* yellow TlI(010) on top of t-ZrO₂(100): r2SCAN+rVV10 work of separation 0.654 J/m^2, shortest interfacial contact distance 2.74 Å, interface dipole 0.263 eV
* Hf-terminated SrHfO₃(010) (orthorhombic perovskite type) with a Ti(0001) overlayer: r2SCAN+rVV10 (remark: this method failed a lab check: a work of adhesion's change between two substrates) work of separation 2.30 J/m^2, effective work of adhesion min(W_sep, 2γ_metal) 2.30 J/m^2, equilibrium contact angle 92.5 degrees
* MgCu2-type HfMo₂(110) on top of Mn5Si3-type Ti₅Si₃(101̄1), lattice match 3: r2SCAN+rVV10 work of separation 4.60 J/m^2, shortest interfacial contact distance 2.46 Å, contact potential 0.253 eV
* hexagonal TaB₂(101̄1) on top of orthorhombic As₂SO₆(001): r2SCAN+rVV10 (remark: this method failed a lab check: work of separation) work of separation 0.604 J/m^2